{"formula": "MgHgZn2S4", "sg": "R3m, no. 160", "case": "(11-20)-oriented surface, film thickness 7.8 Å", "xc": "PBEsol", "calculated lowest direct bandgap [eV]": 1.910}
{"formula": "ordered Si0.5Ge0.5", "sg": "Pnnm, no. 58", "case": "(001)-oriented surface, H-terminated 7.9 Å slab", "xc": "HSE06", "calculated lowest direct bandgap [eV]": 1.881, "surface formation energy with respect to the bulk and H2 molecules [J/m^2]": 0.186}
{"formula": "InSe3", "sg": "P1, no. 1", "case": "isolated sheet, 2-layer-thick film", "xc": "HISS", "calculated lowest direct bandgap [eV]": 1.999}
{"formula": "AcHO2", "sg": "P21, no. 4", "case": "(100)-oriented surface, film thickness 8.5 Å", "xc": "rMGGAC", "calculated lowest direct bandgap [eV]": 4.012}